{"formula": "Pd2NiSi4", "sg": "#12", "case": "+1.6% uniaxial strain along [100]", "xc": "MACE-MPA-0 (machine-learned potential)", "strain energy per atom [meV per atom]": 0.804, "σ (uniaxial, tension positive) [GPa]": 1.075}
{"formula": "Ag2In2GaSn3", "sg": "#21", "case": "+2% biaxial strain in the (100) plane, other dimensions held", "xc": "DFT (r2SCAN)", "remark": "doubtful: the k-mesh, or the interpolation on it, may be too coarse", "strain energy per atom [meV per atom]": 6.175, "mean in-plane stress (negative in compression) [GPa]": 2.011}
{"formula": "CrPt4Ni3", "sg": "#139", "case": "-3.6% uniaxial strain along [001], other dimensions held", "xc": "DFT (PBEsol)", "strain energy per atom [meV per atom]": 18.81, "σ (uniaxial, tension positive) [GPa]": -13.02}
{"formula": "ordered HgS0.25Se0.5Te0.25", "sg": "#160", "case": "-1.5% biaxial strain in the (10-10) plane", "xc": "N12", "strain energy per atom [meV per atom]": 2.782, "mean in-plane stress (negative in compression) [GPa]": -0.978}
{"formula": "GeSb2S4", "sg": "#160", "case": "-1.6% biaxial strain in the (0001) plane", "xc": "rev-vdW-DF2", "strain energy per atom [meV per atom]": 4.079, "mean in-plane stress (negative in compression) [GPa]": -1.688}
{"formula": "Ti3Pd5", "sg": "#123", "case": "+2.4% uniaxial strain along [100]", "xc": "PET-OMat-S (machine-learned potential)", "strain energy per atom [meV per atom]": 0.348, "σ (uniaxial, tension positive) [GPa]": 0.301}
{"formula": "Pd8Te", "sg": "#139", "case": "+2.25% uniaxial strain along [110]", "xc": "MACE-MPA-0 (machine-learned potential)", "strain energy per atom [meV per atom]": 1.103, "σ (uniaxial, tension positive) [GPa]": 1.030}
{"formula": "WRhNi2", "sg": "#139", "case": "-1.5% biaxial strain in the (100) plane", "xc": "MACE-MPA-0 (machine-learned potential)", "strain energy per atom [meV per atom]": 6.918, "mean in-plane stress (negative in compression) [GPa]": -5.899}
{"formula": "SiGe7", "sg": "P-4m2", "case": "+3% uniaxial strain along [001], other dimensions held", "xc": "AM05", "strain energy per atom [meV per atom]": 7.160, "σ (uniaxial, tension positive) [GPa]": 3.255}
{"formula": "HfZr2Pd4As4", "sg": "#6", "case": "+0.75% uniaxial strain along [001]", "xc": "DFT (PBEsol)", "strain energy per atom [meV per atom]": 0.538, "σ (uniaxial, tension positive) [GPa]": 1.352}
{"formula": "LaSO", "sg": "#64", "case": "+3.6% shear strain between [100] and [001]", "xc": "vdW-DF3-opt2", "strain energy per atom [meV per atom]": 2.512, "shear stress τ [GPa]": 1.154}
{"formula": "Mg3Ni2PdGa3", "sg": "#174", "case": "+1% uniaxial strain along [11-20]", "xc": "DFT (r2SCAN)", "remark": "doubtful", "strain energy per atom [meV per atom]": 0.502}
{"formula": "ordered Ba0.25Sr0.75PtTe", "sg": "#12", "case": "+0.5% uniaxial strain along [010]", "xc": "hybrid DFT (HSE06)", "strain energy per atom [meV per atom]": 0.319, "σ (uniaxial, tension positive) [GPa]": 0.722}
{"formula": "kawazulite (Bi2Te2Se)", "case": "+1.5% uniaxial strain along [1-100], other dimensions held", "xc": "MACE-MPA-0+D3(BJ) (machine-learned potential)", "strain energy per atom [meV per atom]": 1.562, "σ (uniaxial, tension positive) [GPa]": 1.018}
{"formula": "PtAu5", "sg": "#189", "case": "-2% uniaxial strain along [1-100]", "xc": "EAM (force field)", "strain energy per atom [meV per atom]": 2.191, "σ (uniaxial, tension positive) [GPa]": -2.369}
{"formula": "alpha-arsenic(III) telluride", "case": "+3% uniaxial strain along [001], other dimensions held", "xc": "r2SCAN+D3(BJ)", "strain energy per atom [meV per atom]": 3.250, "σ (uniaxial, tension positive) [GPa]": 1.173}
{"formula": "BiAs2Te3", "sg": "P-3m1", "case": "+2.4% shear strain between [1-100] and [0001]", "xc": "PET-MAD-S 1.6+D3(BJ) (machine-learned potential)", "strain energy per atom [meV per atom]": 1.323, "shear stress τ [GPa]": 0.624}
{"formula": "Fe3Al (triiron aluminide)", "sg": "#139", "case": "-3% biaxial strain in the (001) plane, other dimensions held", "xc": "EAM (force field)", "strain energy per atom [meV per atom]": 24.53, "mean in-plane stress (negative in compression) [GPa]": -10.92}
{"formula": "BaFePtP2", "sg": "F222", "case": "-4.5% uniaxial strain along [110]", "xc": "CHGNet 0.3.0 (machine-learned potential)", "strain energy per atom [meV per atom]": 5.005, "σ (uniaxial, tension positive) [GPa]": -2.013}
{"formula": "Zr2Mo2CrC5", "sg": "R3m", "case": "-1% uniaxial strain along [0001]", "xc": "SevenNet-l3i5 (machine-learned potential)", "strain energy per atom [meV per atom]": 0.916, "σ (uniaxial, tension positive) [GPa]": -2.652}
{"formula": "ordered PbGe0.75Sn0.25", "sg": "#35", "case": "+3% biaxial strain in the (100) plane", "xc": "PET-OMat-S (machine-learned potential)", "remark": "doubtful: it relaxed to a cell whose proportions differ from the given one's by over 8%", "strain energy per atom [meV per atom]": 9.788, "mean in-plane stress (negative in compression) [GPa]": 1.451}
{"formula": "LaLi3Al2", "sg": "#191", "case": "-0.5% uniaxial strain along [11-20]", "xc": "SOGGA", "strain energy per atom [meV per atom]": -0.250, "σ (uniaxial, tension positive) [GPa]": 0.727}
{"formula": "Hf4CoP", "sg": "P4/mcc", "case": "-1.5% uniaxial strain along [001]", "xc": "DFT (PBEsol)", "remark": "doubtful", "strain energy per atom [meV per atom]": 2.375}
{"formula": "Fe7Ni", "sg": "#47", "case": "-1% biaxial strain in the (100) plane", "xc": "PET-OMat-S (machine-learned potential)", "strain energy per atom [meV per atom]": 1.201, "mean in-plane stress (negative in compression) [GPa]": -1.633}
{"formula": "CoNiSi2", "sg": "#4", "case": "+1.2% biaxial strain in the (010) plane", "xc": "DFT (r2SCAN)", "strain energy per atom [meV per atom]": 3.339, "mean in-plane stress (negative in compression) [GPa]": 4.340}
{"formula": "CoMn", "sg": "#156", "case": "-1.2% biaxial strain in the (10-10) plane", "xc": "CHGNet 0.3.0 (machine-learned potential)", "strain energy per atom [meV per atom]": 2.755, "mean in-plane stress (negative in compression) [GPa]": -3.583}
{"formula": "Ga6NP5", "sg": "P3m1", "case": "+1% biaxial strain in the (0001) plane", "xc": "SCAN+rVV10", "strain energy per atom [meV per atom]": 2.755, "mean in-plane stress (negative in compression) [GPa]": 1.978}
{"formula": "Hf2V3Rh", "sg": "#166", "case": "+1% biaxial strain in the (0001) plane", "xc": "PET-OMAD-S (machine-learned potential)", "strain energy per atom [meV per atom]": 2.022, "mean in-plane stress (negative in compression) [GPa]": 1.952}
{"formula": "scheelite-type SrZnF4", "case": "+1.5% biaxial strain in the (100) plane, other dimensions held", "xc": "CHGNet 0.3.0 (machine-learned potential)", "strain energy per atom [meV per atom]": 2.217, "mean in-plane stress (negative in compression) [GPa]": 1.550}
{"formula": "LiCu2AgZrSe4", "sg": "#111", "case": "+1.5% shear strain between [001] and [100]", "xc": "DFT (PBEsol)", "strain energy per atom [meV per atom]": 0.224, "shear stress τ [GPa]": 0.214}
{"formula": "SrTa4O11", "sg": "#182", "case": "+1% uniaxial strain along [1-100]", "xc": "DFT (r2SCAN)", "strain energy per atom [meV per atom]": 0.030, "σ (uniaxial, tension positive) [GPa]": 0.203}
{"formula": "InGeTe3", "sg": "R-3", "case": "-4.5% biaxial strain in the (0001) plane, other dimensions held", "xc": "r2SCAN+D3(BJ)", "strain energy per atom [meV per atom]": 46.23, "mean in-plane stress (negative in compression) [GPa]": -5.613}